First-principles data

Calculations on Au6Si in P4/mmm with DFT (LDA) yield a calculated VBM–CBM gap of 0.0 eV. Calculations on Hf2TaS2Se4 in P3m1 (-1.6% uniaxial deformation along [0001]) with r2SCAN+rVV10 yield a calculated VBM–CBM gap of 0.0 eV. Calculations on Bi6O8S in R-3 (at 7.5 GPa) with DFT (r2SCAN) yield a calculated VBM–CBM gap of 2.1 eV. Calculations on a two-dimensional (2D) nanosheet of B2NSb (biaxially strained in plane by +1.5%) with PBE0@PBE yield a calculated VBM–CBM gap of 1.6 eV. With hybrid DFT (HSE06), we obtain for V9W4 in R-3m a calculated VBM–CBM gap of 0.0 eV. With rVV10, we obtain for C14H4S12 in P-1 (external pressure of 2 GPa) a calculated VBM–CBM gap of 0.8 eV. Calculations on CH8AsN3O4 in P21/c (at 8 GPa) with HSE06+D3 yield a calculated VBM–CBM gap of 5.7 eV. Calculations on HfCoGa5 in P4/mmm with hybrid DFT (HSE06) yield a calculated VBM–CBM gap of 0.0 eV. With hybrid DFT (HSE06), we obtain for Mn5CoNi in R3m (+2% biaxial strain in the (0001) plane, other dimensions held) a calculated VBM–CBM gap of 0.0 eV. With DFT (LDA), we obtain for TiRuRhAl in F-43m (biaxial ε∥ = -2.4%, (110) plane) a calculated VBM–CBM gap of 0.0 eV. Calculations on InNbO4 in Cc with hybrid DFT (HSE06) yield a calculated VBM–CBM gap of 4.4 eV. Calculations on YHfSb in P4/nmm with hybrid DFT (HSE06) yield a calculated VBM–CBM gap of 0.0 eV. With DD-r2SCANH, we obtain for C5H13Cl3N2Cd in P21 a calculated VBM–CBM gap of 7.9 eV. Calculations on TiCo2NiSi5 in P3m1 with DFT (PBEsol) yield a calculated VBM–CBM gap of 0.0 eV. With hybrid DFT (HSE06), we obtain for alpha-Ga2O3 in R-3c (-1.2% biaxial strain in the (10-10) plane) a calculated VBM–CBM gap of 4.7 eV. In the lab, unstrained Ga2O3 (α, corundum, R-3c) shows a band gap of 5.1 eV. With hybrid DFT (HSE06), we obtain for Ba2Pb4HfO8 in I4/mmm (external pressure of 6 GPa) a calculated VBM–CBM gap of 1.7 eV. With hybrid DFT (HSE06), we obtain for Mo3Hg in Pm-3n a calculated VBM–CBM gap of 0.0 eV. Calculations on Bi2WO6 in C2/m (-4.5% uniaxial deformation along [010]) with B1WC yield a calculated VBM–CBM gap of 3.2 eV. With DFT (LDA), we obtain for Pb4GeS4Se in R3m a calculated VBM–CBM gap of 0.4 eV. Calculations on Ta3WSe6 in R3 with DFT (r2SCAN) yield a calculated VBM–CBM gap of 0.0 eV. With DFT (PBEsol), we obtain for LaAgPb2Al in I-4m2 (in the LaAgGa2Al lattice) a calculated VBM–CBM gap of 0.0 eV. With HSE06+D3, we obtain for I2Br in C2 (+1% uniaxial deformation along [100]) (remark: doubtful: it relaxed to a cell whose proportions differ from the given one's by over 8%) a calculated VBM–CBM gap of 2.3 eV. With DFT (PBEsol), we obtain for MgCu4P2 in R-3m (-2% uniaxial deformation along [11-20]) a calculated VBM–CBM gap of 0.0 eV. With hybrid DFT (HSE06), we obtain for GaAl4PSb4 in R3m a calculated VBM–CBM gap of 0.8 eV. With PBEsol+D3(BJ), we obtain for HgSe in Pnma a calculated VBM–CBM gap of 1.1 eV. Experiment gives HgSe (F-43m) a band gap of 0.0 eV (zero-gap material). With WC, we obtain for Ni3Cd in I4/mmm (spins ferromagnetic) a calculated VBM–CBM gap of 0.0 eV. With DFT (PBEsol), we obtain for Sn4Ge4SeSTe6 in P-1 (ε_biax = +2.4% in the (001) plane, all other strains zero) a calculated VBM–CBM gap of 0.0 eV. With SCAN, we obtain for HfFeNiSi2 in Cccm a calculated VBM–CBM gap of 0.0 eV. With GW (G₀W₀@r2SCAN), we obtain for In2O3 in C2/m (biaxial ε∥ = +1.5%, (001) plane) a calculated VBM–CBM gap of 1.6 eV. In the lab, unstrained In2O3 (Ia-3) shows a band gap of 2.7 eV (300 K, indirect). Calculations on Sr2TiRuO6 in P4/mmm (P4/mmm ordered phase, 33% dissimilar pairs) with hybrid DFT (HSE06) yield a calculated VBM–CBM gap of 0.0 eV. With PBEsol+DMFT, we obtain for Ca2CdCuO4 in Cmmm a calculated VBM–CBM gap of 0.0 eV. With hybrid DFT (HSE06), we obtain for Ca2TiO4 in I4/mmm a calculated VBM–CBM gap of 3.4 eV.